Compound & Symmetry & Case & Theory & Remark & Result \\
\hline
monoclinic ZrO$_2$ & P2$_1$/c, #14 & nearest-neighbor Mg$_{Zr}$–Y$_{Zr}$ pair, charge -1, atom: Y with 7 O at 2.18 to 2.86 Å, part of the defect & r²SCAN ΔSCF & such values missed their lab check, which had only other elements & Y 3d core-level binding energy shift relative to substitutional Y on the Zr site in charge state -1 0.29 eV; Y 3d BE shift due to initial-state effects, relative to the Y-on-Zr defect at q = -1 0.32 eV; final-state component of the Y 3d CLS (vs. Y_Zr with q = -1) -0.03 eV \\
C DB backed by three Si atoms near the interface of SiO$_2$ with the polar faces of 4H-SiC, interface model 4 & - & 0.7 Å into the 4H-SiC from interface 2, the C face, (000-1), of 4H-SiC against SiO2, total charge 0, reaction: C• + H2 → C-H + H & HISS & one path at one site in one model; the same calculation in HSE06 missed its lab check & E$_{IS}$ − E(DB⁰) − E(H$_2$, gas) 0.05 eV; apparent activation energy relative to the separated neutral dangling bond and gas-phase H$_2$ 0.54 eV; final-state energy, E$_{FS}$, with the bare neutral dangling bond and H$_2$ in the gas phase as the energy zero 0.10 eV; reaction energy from isolated reactants to isolated products 0.05 eV \\
F* on Ru(0001) with 13.8 pre-adsorbed O* per nm² & - & lateral cell area: 1.02 nm² & rev-vdW-DF2 & this method missed its lab check on clean surfaces & energy of adsorption (negative = exothermic) -2.77 eV; change in adsorption energy relative to the clean surface (positive = weaker binding) 1.51 eV \\
single Sb adatom on uncoated ZrN(100) & - & - & r²SCAN+rVV10 & this method missed its lab check on barriers; the program warned about an electronic state & adatom migration barrier for hopping in the most favourable direction 0.849 eV \\